Simulation summary

Q: What does r²SCAN+rVV10 give for CrSr₂O₂Cl₂ (I4/mmm) (cell parameters taken from Sr₂CoO₂Cl₂)?
A: The magnetic moment is 0.57 Bohr magnetons per atom.

Task: estimate the r2SCAN result for Bi₂AsSe₂ (C2/m).
Answer: density 7.518 g/cc, mean nearest-neighbour distance 2.658 Å, cell parameter a 11.27 Å, cell length b 4.158 Å, c-axis lattice parameter 13.29 Å and β (conventional cell) 112.6 deg